{"formula": "Pt/Cu(111) (single adatom)", "xc": "RPBE", "remark": "the same calculation in r2SCAN+rVV10 missed its lab check on barriers", "hopping diffusion barrier in the easiest direction [eV]": 0.041}
{"formula": "isolated Ru adatom on 1 ML pseudomorphic Mo/Ru(0001)", "xc": "PBEsol", "remark": "not checked against measurements; the added element's arrangement is assumed", "hopping diffusion barrier in the easiest direction [eV]": 0.458}
{"formula": "single Ru adatom on a 1-ML pseudomorphic Ru film on Mo(110)", "xc": "r2SCAN+rVV10", "remark": "not checked against measurements; the search for paths was incomplete; a lower route may have been missed; it may sink or react before it hops; probably depends on the cell's size; the added element's arrangement is assumed", "hopping diffusion barrier in the easiest direction [eV]": 0.457, "hopping diffusion barrier in the second easiest direction [eV]": 0.616, "barrier for exchange with a surface atom [eV]": 0.121}